{"compound": "h-BN", "space_group": "P63/mmc", "method": "r2SCAN+rVV10", "m*_DOS (electrons) [mₑ]": 0.90, "effective density of states in the conduction band at 300 K [cm^-3]": 2.1e+19, "CB1–CB2 separation [eV]": 2.32, "hole eff. mass [mₑ]": 1.3, "hole DOS effective mass [mₑ]": 6.4, "valence band effective density of states Nv at 300 K [cm^-3]": 4.1e+20}
{"compound": "KY(TeO₃)₂", "space_group": "Pnma", "method": "r²SCAN", "m*_DOS (electrons) [mₑ]": 1.8, "effective density of states in the conduction band at 300 K [cm^-3]": 5.8e+19, "CB1–CB2 separation [eV]": 0.03, "hole eff. mass [mₑ]": 1.8, "hole DOS effective mass [mₑ]": 2.1, "valence band effective density of states Nv at 300 K [cm^-3]": 7.8e+19}
{"compound": "LiBaNpF₈", "space_group": "I4̄", "method": "r²SCAN", "m*_DOS (electrons) [mₑ]": 32, "effective density of states in the conduction band at 300 K [cm^-3]": 4.5e+21, "ΔE to next CB (same spin) [eV]": 0.00, "energy distance to the bottom of the conduction band of opposite spin [eV]": 0.94, "hole DOS effective mass [mₑ]": 18, "valence band effective density of states Nv at 300 K [cm^-3]": 2e+21}
{"compound": "PSe", "space_group": "C2/m", "method": "r2SCAN+rVV10", "m*_DOS (electrons) [mₑ]": 0.70, "effective density of states in the conduction band at 300 K [cm^-3]": 1.5e+19, "CB1–CB2 separation [eV]": 0.43, "hole eff. mass [mₑ]": 0.74, "hole DOS effective mass [mₑ]": 1.3, "valence band effective density of states Nv at 300 K [cm^-3]": 3.6e+19}